| Formula | Symmetry | Method | Remark | Formation energy per atom [eV/atom] |
|---|---|---|---|---|
| NpB2Ge | #166 | DFT-PBEsol | - | 0.4 |
| SnWTe4 | #8 | optB88-vdW | doubtful: it includes the strain energy of another functional's geometry | 0.1 |
| W2Sr2N5 | #12 | vdW-DF-cx | doubtful: it includes the strain energy of another functional's geometry | -1.1 |
| RhFe3Hf4 | #47 | DFT (LDA) | doubtful: it includes the strain energy of another functional's geometry | -0.5 |
| Mn3TaV2 | #123 | DFT-PBEsol | - | -0.3 |
| MnZnO3 | #63 | vdW-DF2 | doubtful: it includes the strain energy of another functional's geometry | -1.6 |
| Cd2Ni3Pt3 | #47 | hybrid DFT (HSE06) | - | -0.3 |
| Ga3V2Ti | #65 | DFT-PBEsol | - | -0.3 |